Computed values

compound, symmetry, functional, result
ThSnI6, P-31c, r²SCAN and r²SCAN+rVV10, electronic permittivity 5.64; ionic permittivity 12.7; refractive index 2.38; birefringence 0.049; reflectance below the gap 0.166; electronic polarisability 50.4 Å³ per formula unit
Sr9As4S15, R3m, r²SCAN and r²SCAN+rVV10, electronic permittivity 5.09; ionic permittivity 5.05; refractive index 2.26; birefringence 0.027; reflectance below the gap 0.149; electronic polarisability 98.9 Å³ per formula unit
BaZn2(PO4)2, P21/c, HSE06, electronic permittivity 2.55; refractive index 1.60; birefringence 0.017; reflectance below the gap 0.053; electronic polarisability 15.6 Å³ per formula unit
KCdZn2(BO3)2F, P-31c, HSE06, electronic permittivity 2.71; refractive index 1.65; birefringence 0.114; reflectance below the gap 0.060; electronic polarisability 14.3 Å³ per formula unit
GeTa2O6, Cc, r²SCAN, electronic permittivity 5.27; ionic permittivity 27.1; refractive index 2.29; birefringence 0.130; reflectance below the gap 0.154; electronic polarisability 16.0 Å³ per formula unit
MnFeTi2O6, P1, PBEsol+U, electronic permittivity 6.18; ionic permittivity 17.1; refractive index 2.49; birefringence 0.219; reflectance below the gap 0.182; electronic polarisability 16.1 Å³ per formula unit
Cs2Hg3S4, Ibam, r²SCAN and r²SCAN+rVV10, electronic permittivity 5.00; ionic permittivity 10.6; refractive index 2.24; birefringence 0.255; reflectance below the gap 0.146; electronic polarisability 35.6 Å³ per formula unit
AuIrS2, R-3m, r²SCAN, electronic permittivity 10.8; ionic permittivity 0.29; refractive index 3.29; birefringence 0.137; reflectance below the gap 0.285; electronic polarisability 14.1 Å³ per formula unit
gallium(II) oxide (GaO), Immm, r²SCAN, electronic permittivity 4.47; ionic permittivity 10.7; refractive index 2.12; birefringence 0.154; reflectance below the gap 0.128; electronic polarisability 3.43 Å³ per formula unit
Sr2VO4Cl, Pbcm, HSE06, electronic permittivity 3.05; refractive index 1.75; birefringence 0.030; reflectance below the gap 0.074; electronic polarisability 13.7 Å³ per formula unit
SnSbO4, Cmmm, HSE06, electronic permittivity 5.47; refractive index 2.34; birefringence 0.327; reflectance below the gap 0.161; electronic polarisability 10.9 Å³ per formula unit
WMo2Se4S2, P3m1, HSE06, electronic permittivity 11.2; refractive index 3.35; birefringence 1.493; reflectance below the gap 0.292; electronic polarisability 33.8 Å³ per formula unit
Bi3FeO7, P21, HSE06, electronic permittivity 6.33; refractive index 2.52; birefringence 0.058; reflectance below the gap 0.186; electronic polarisability 23.4 Å³ per formula unit
Sb6O5F8, P1, r²SCAN and r²SCAN+rVV10, electronic permittivity 3.36; ionic permittivity 18.6; refractive index 1.83; birefringence 0.174; reflectance below the gap 0.086; electronic polarisability 33.7 Å³ per formula unit
CaHfN2, R-3m, r²SCAN, electronic permittivity 8.10; ionic permittivity 54.8; refractive index 2.85; birefringence 0.262; reflectance below the gap 0.230; electronic polarisability 8.72 Å³ per formula unit
Rb2MnSe2, Ibam, r²SCAN+rVV10 and HSE06, electronic permittivity 3.79; ionic permittivity 3.00; refractive index 1.95; birefringence 0.155; reflectance below the gap 0.103; electronic polarisability 18.5 Å³ per formula unit
BaTi2F10, C2/c, r²SCAN, electronic permittivity 2.62; ionic permittivity 7.88; refractive index 1.62; birefringence 0.018; reflectance below the gap 0.056; electronic polarisability 14.9 Å³ per formula unit
trirutile lithium hexafluorogermanate, -, r²SCAN, electronic permittivity 2.06; ionic permittivity 4.03; refractive index 1.43; birefringence 0.013; reflectance below the gap 0.032; electronic polarisability 5.65 Å³ per formula unit
HoAgTe2, P-421m, r²SCAN and r²SCAN+rVV10, electronic permittivity 9.92; ionic permittivity 7.72; refractive index 3.15; birefringence 0.134; reflectance below the gap 0.268; electronic polarisability 20.6 Å³ per formula unit
calcium scandium oxide (CaSc2O4), Cmcm, HSE06, electronic permittivity 3.92; refractive index 1.98; birefringence 0.056; reflectance below the gap 0.108; electronic polarisability 9.75 Å³ per formula unit
Co3B7O13Cl, R3c, r²SCAN+U and HSE06, electronic permittivity 3.14; ionic permittivity 4.66; refractive index 1.77; birefringence 0.036; reflectance below the gap 0.077; electronic polarisability 22.0 Å³ per formula unit
HfGeO4, I41/amd, r²SCAN, electronic permittivity 4.00; ionic permittivity 9.59; refractive index 2.00; birefringence 0.104; reflectance below the gap 0.111; electronic polarisability 8.31 Å³ per formula unit
zircon-type terbium orthoarsenate, -, HSE06, electronic permittivity 3.22; refractive index 1.79; birefringence 0.110; reflectance below the gap 0.081; electronic polarisability 8.05 Å³ per formula unit
Ca2VO4, I-42d, r²SCAN+U and HSE06, electronic permittivity 3.17; ionic permittivity 5.94; refractive index 1.78; birefringence 0.081; reflectance below the gap 0.079; electronic polarisability 10.4 Å³ per formula unit